Simulation summary

At the LDA level, the (110) surface of VMn2Zn (space group P4/mmm) (film thickness 6.2 Å) (remark: doubtful: it includes the strain energy of another functional's geometry) shows an E_surf of 3.01 J m⁻².
At the r2SCAN level, a neutral chlorine vacancy (V_Cl) in Cs2KRhCl6 (space group Fm-3m) (40 atoms per supercell) shows a calculated widest band gap in the vicinity of the Fermi level of 1.228 eV and a calculated HOMO-LUMO energy gap ΔE_HL of 1.228 eV.